First-principles data

At the HSE06+D3(BJ) level, AuNO2F6 (space group P2/m) (at 0.5 GPa) shows a computed direct band gap of 4.386 eV.
According to GW (G0W0 from HSE06), TlInTe2 (space group I-4m2) has a computed direct band gap of 1.583 eV.
At the DD-r2SCANH level, griceite (LiF) shows a computed direct band gap of 15.54 eV. In experiments on it, the band gap is 13.7 eV (single crystal, direct).
At the r2SCAN0 level, ZnIn2SnO6 (space group R3) (+2.4% uniaxial strain along [0001], other dimensions held) shows a computed direct band gap of 3.986 eV.